1. In<sub>2</sub>B<sub>5</sub>P<sub>2</sub>Sb<sub>5</sub> (space group Cm): PBEsol density 6.053 g/cm³, mean distance to the nearest neighbour 2.199 Å, lattice constant a 16.20 Å, lattice constant b 3.505 Å, lattice constant c 9.600 Å, β of the conventional cell 106.1 °